First-principles data

gas-phase dissociation Ru(allyl)I(CO)⁺ → RuI(CO)⁺ + allyl by ωB97M-V//ωB97X-D3(BJ) (remark: not checked against measurements) => D(0 K) 3.28 eV
gas-phase dissociation MoCl2(NMe2)⁻ → MoCl2 + NMe2⁻ by ωB97M-V//ωB97X-D3(BJ) (remark: not checked against measurements) => D(0 K) 4.25 eV
gas-phase dissociation AuMe(PH3)⁺ → AuMe + PH3⁺ by ωB97M-V//ωB97X-D3(BJ) (remark: not checked against measurements) => D(0 K) 2.96 eV
gas-phase dissociation ScCl3(OMe2)⁻ → ScCl2(OMe2) + Cl⁻ by ωB97M-V//ωB97X-D3(BJ) (remark: not checked against measurements) => D(0 K) 2.26 eV
unimolecular decomposition of the free GaO cation to O + Ga⁺ by ωB97M-V//ωB97X-D3(BJ) (remark: not checked against measurements) => D(0 K) 0.13 eV
removal of one neutral bromine atom from gaseous CrO2Br⁻ to leave CrO2⁻ by ωB97M-V//ωB97X-D3(BJ) (remark: not checked against measurements; unsure, as CCSD(T) disagrees) => D(0 K) 3.96 eV
gas-phase dissociation Mo(SiH3)F5⁺ (rearranged) → MoF5⁺ + SiH3 by ωB97M-V//ωB97X-D3(BJ) (remark: not checked against measurements) => D(0 K) 4.53 eV
gas-phase dissociation AlMe3(OH2)⁺ → AlMe3⁺ + H2O by ωB97M-V//ωB97X-D3(BJ) (remark: not checked against measurements) => D(0 K) 1.50 eV
gas-phase reaction PCl⁻ → P⁻ + Cl by ωB97M-V//ωB97X-D3(BJ) (remark: not checked against measurements) => D(0 K) 3.83 eV
SiH2(NiPr2)⁻(g) → SiH2⁻(g) + NiPr2(g) by ωB97M-V//ωB97X-D3(BJ) (remark: not checked against measurements) => D(0 K) 3.00 eV
the gas-phase dissociation TiOBr⁻ → TiO + Br⁻ by ωB97M-V//ωB97X-D3(BJ) (remark: not checked against measurements) => D(0 K) 2.25 eV
gas-phase dissociation CHF2CHF2⁺ → CHF2⁺ + CHF2, parent molecule: 1,1,2,2-tetrafluoroethane by ωB97M-V//ωB97X-D3(BJ) (remark: not checked against measurements) => D(0 K) 1.20 eV